{"compound": "RbLaS2 (10-14) (R-3m)/Cu2CdSiTe4 (001) (I-42m) stack", "method": "r²SCAN+rVV10 with HSE06 band edges", "valence band offset (film relative to the substrate) [eV]": -1.48, "conduction band offset (film relative to the substrate) [eV]": 0.806}
{"compound": "single-layer BiOCl/Ru (0001) interface", "method": "r²SCAN+rVV10", "work per unit area to rigidly separate the interface [J/m^2]": 0.580, "vertical distance between the monolayer and the surface [Å]": 2.51, "work function Φ of the contact [eV]": 5.16, "vacuum level with the sheet relative to that without it [eV]": -0.755}
{"compound": "VB (010) (Cmcm) covered by MgCu2 (100) (Fd-3m)", "method": "r²SCAN+rVV10", "W_sep [J/m^2]": 4.09, "minimum distance across the interface d_min [Å]": 2.13, "Φ(film) − Φ(substrate) [eV]": 0.368}
{"compound": "BN (100) (F-43m) with a VN (100) (Fm-3m) overlayer", "method": "r²SCAN+rVV10 with HSE06 band edges", "remark": "this method failed a lab check: a barrier's change between two metals on one substrate", "barrier height ΦBn [eV]": 4.20, "barrier height ΦBp [eV]": 1.59}
{"compound": "Pr2O3 (0001) (P-3m1) covered by BAs (111)B (F-43m)", "method": "r²SCAN+rVV10", "W_sep [J/m^2]": 1.28, "minimum distance across the interface d_min [Å]": 1.35, "interfacial dipole energy [eV]": 1.56}
{"compound": "Au(111) on Ta2C(0001) (anti-CdI2 structure)", "method": "r²SCAN+rVV10", "W_sep [J/m^2]": 4.22, "interface distance d_int [Å]": 2.18}
{"compound": "TaSb2 (10-1) (C2/m) covered by NiAl (110) (Pm-3m)", "method": "r²SCAN+rVV10", "W_sep [J/m^2]": 1.42, "minimum distance across the interface d_min [Å]": 2.46, "Φ(film) − Φ(substrate) [eV]": -0.00904}
{"compound": "AgAlO2 (10-10) (P6_3/mmc) covered by Ga (111) (Cmce)", "method": "r²SCAN+rVV10", "remark": "this method failed a lab check: work of separation", "W_sep [J/m^2]": 1.11}